Calculated properties

Formula  Space group  Case  Method  Density of states within about 0.4 eV of the Fermi energy [states/eV per atom]
hexagonal Y6PtIn2  P-62m, hexagonal  germanium at the indium position (Ge_In), on 1 of 6 sublattice sites  r2SCAN  1.195